Computed values

[PBEsol] rock-salt AlAs in Fm-3m, +3% biaxial strain in the (001) plane: DOS within ~0.2 eV of EF = 0.414 states/eV per atom, average Fermi velocity = 7.312 10⁵ m/s, strain energy per atom = 19.20 meV/atom, mean in-plane stress (negative in compression) = 5.127 GPa
[MACE-MPA-0 (machine-learned potential)] TiTaN2 in P-6m2: E_f = -1.4 eV/atom
[PBE+D3(BJ)] W3VS8 in Pmm2: E_f = -1.0 eV/atom
[SevenNet-0+D3(BJ) (machine-learned potential)] SrZrO2I2 in P4mm: mean atomic volume = 23 Å3/atom
[PBE] Cs in Fm-3m: DOS within ~0.2 eV of EF = 1.244 states/eV per atom, average Fermi velocity = 5.549 10⁵ m/s, E − E_bcc = 0.00 meV/atom
[PBE] VTaC2 in R-3m, uniaxial [0001] strain of +0.75%: cell length a = 3.073 angstrom, unit-cell edge length c = 15.00 angstrom, crystallographic density Dx = 10.39 g/cm^3, ⟨dNN⟩ = 2.153 angstrom, shortest center-to-vertex distance in the V coordination polyhedron = 2.136 angstrom, largest V–ligand distance in the first coordination shell = 2.136 angstrom
[rev-vdW-DF2] 1T-SnSe2 in P-3m1, (0001) in-plane biaxial strain of +1.5%: lowest zone-centre optic mode frequency (negative when imaginary) = 123.5 1/cm
[LDA (VWN)] CoPtCu2 in Cmmm: DOS within ~0.2 eV of EF = 1.239 states/eV per atom, average Fermi velocity = 2.496 10⁵ m/s, spin polarization around the Fermi energy = -71.04 %, largest local spin magnetic moment μ_spin = 1.788 Bohr magnetons